| crystal | theory | remark | activation energy for adatom hopping along the easiest direction [eV] |
|---|---|---|---|
| single Mo adatom on one layer of pseudomorphic Nb on Ta(110) | r2SCAN+rVV10 | not checked against measurements; the added element's arrangement is assumed | 0.423 |
| Pt adatom on Pd(111) | RPBE | the same calculation in r2SCAN+rVV10 missed its lab check on barriers; the slab's magnetism may be an artefact | 0.136 |